Calculated properties

formula & space group & system & method & mean electron effective mass [m_e] \\
\hline
Cs2ScTlCl6 & Fm-3m & (001) plane strained biaxially by +1.6%, remaining dimensions unchanged & PBEsol & 1.61 \\
α-LiAlO2 & - & external pressure of 12 GPa & PBE+D3(BJ) & 0.55 \\